Computed values

| Formula | Symmetry | Functional | Energy of formation [eV/atom] |
|---|---|---|---|
| orthorhombic InB3N3As | Pmm2 | PBE+D3(BJ) | 0.10 |